First-principles data

Compound; Symmetry; Case; Method; Remark; dNN(S–Zr) at q = -2 [Å]; Δr(S) from the lattice site, q = -2 [Å]
tetragonal zirconium orthosilicate; I4_1/amd, No. 141; S substituting for O (SO); HSE; this charge state isn't settled; 2.37; 0.25